Calculated properties

PBEsol run on Ti2Pt3Ni3 (Pmmm), neutral Ti-on-Pt antisite (next to 6 Ni, 2 Pt and 4 Ti), 32-atom cell, from the pure elements finished: ΔE_f = 1.4 eV
PBEsol run on magnesium cadmium zinc oxide (MgCdZn2O4) (Pmm2, No. 25), neutral missing magnesium atom (VMg), 32-atom cell, from the pure elements finished: ΔE_f = 8.1 eV